Ti2NbCN2 [I4/mmm], (110) surface, 8.6 Å film
functional: r²SCAN
WF: 3.08 eV

TiSbSe4, neutral vacancy on the selenium sublattice (VSe) (next to 1 Sb and 2 Ti) in a sheet, calculated in a cell of 36 atoms
functional: HISS
WF: 5.59 eV

Zn5SrBa4 [P4/mmm, #123], (101) facet, 11.6 Å thick
functional: HSE06
WF: 2.78 eV

Zr2BN [Cmcm], (001) surface, 9.5 Å film
functional: BEEF-vdW
WF: 3.46 eV